Computed values

compound	symmetry	system	method	remark	result
liberite (lithium beryllium silicate)	-	-	G0W0 with the Bethe-Salpeter equation (from r2SCAN)	-	lowest zero-momentum exciton energy E_X (G0W0/BSE) 8.94 eV; theoretical exciton binding energy E_b accounted for in the optical band gap 1.12 eV
Sr2Pt2In	C2/c	-	r2SCAN+rVV10	-	magnetization M 0.00 μB/atom
CaMg12	I4/mmm	-	r2SCAN+rVV10	-	V/N 24.2 Å3/atom
Sc3Pt7Si4	C2/m	-	r2SCAN	-	V/N 15.9 Å3/atom
Ag16Ga8B8OS31	P1	-	r2SCANh	-	theoretical band gap including spin-orbit coupling 2.62 eV; ρ 4.74 g/cc; energy relative to the most stable decomposition products 49 meV/atom
Mg3ZrZn4	P4/mmm	-	r2SCAN	-	V/N 17.4 Å3/atom
HfCoGe(2 1 0) slab	Pnma	slab: large	r2SCAN	-	DFT-r2SCAN adsorption energy of atomic fluorine -2.102 eV
Ta2Te(0 0 1) slab	P4/nmm	-	r2SCAN+D4	-	work function φ 3.74 eV
InS (indium monosulfide)	R-3m	-	r2SCAN+rVV10	-	magnetization M 0.00 μB/atom
SrSn2P2(0001) slab	R-3m	-	the study of adsorption in HSE06 (starting from r2SCAN's structures)	at this coverage	E_ads(H) from HSE06 1.17 eV
Ca6TiO8	Fm-3m	neutral v_O defect	r2SCAN	-	change in total supercell magnetisation on introducing a vacancy 0.00 μB
Bi7NbSi8O28	P1	-	HSEsol	-	ρ 6.46 g/cc; energy relative to the most stable decomposition products 102 meV/atom
Ho4Tl5	P6_3/mcm	neutral v_Tl defect, Tl-rich conditions	r2SCAN	-	ΔE_f 0.66 eV
Pr3AsBr3	I4_132	-	r2SCAN+rVV10	-	ΔH_f -1.85 eV per atom
ordered SrGe0.5Si0.5As2	I-4	-	r2SCAN+rVV10	-	bulk modulus 50 GPa
ordered LiTa0.25Nb0.75O3	R3	-	r2SCAN+rVV10	-	shear modulus of elasticity 76 GPa; Young modulus 190 GPa
MgGa2SiN4	Pmn21	-	r2SCAN+rVV10	-	bulk modulus 196 GPa
Dy4Se3	R-3m	-	r2SCAN+rVV10	-	V/N 25.0 Å3/atom
Mn3Al4	Immm	-	r2SCAN	-	average formation energy E_f for a vacancy set 1.49 eV
Y17Zr6WO36	P1	-	r2SCAN	-	V/N 14.4 Å3/atom
Fe14CoAl	Cmmm	-	r2SCAN	-	magnetization M 2.39 μB/atom
Ti2VN2	Immm	-	r2SCAN	-	ΔH_f -1.49 eV per atom
Sc3AlSi2	Immm	-	r2SCAN+rVV10	-	magnetization M 0.00 μB/atom
spinel Y2MgTe4	-	-	r2SCAN+rVV10	-	V/N 34.7 Å3/atom
Ba2Pt3Ga5	Ibam	-	r2SCAN	-	magnetization M 0.00 μB/atom
Pt2HfGe	Cmcm	-	r2SCAN	-	ΔH_f -0.90 eV per atom
Ga3Al8BiP12	P1	-	DD-r2SCANH with spin-orbit coupling	-	theoretical band-gap energy 0.91 eV
Ba4SnSb4	P42/nmc	(210) surface	r2SCAN+rVV10	-	surface energy per unit area 0.49 J m⁻²
LuZrCN	P4/mmm	neutral v_N defect, N-rich conditions	r2SCAN	-	ΔE_f 3.61 eV
Pb4TeCl6	Imm2	-	r2SCAN+rVV10	-	V/N 27.5 Å3/atom
Pt2Si	I4/mmm	-	r2SCAN+rVV10	-	magnetization M 0.00 μB/atom
manganese orthosilicate olivine	-	O_i defect	r2SCAN+U	-	binding energy E_b of one inserted O atom 0.07 eV; change in cell volume induced by one extra oxygen atom 2.1 Å3; O-induced change in net cell magnetic moment (one atom added) 2 μB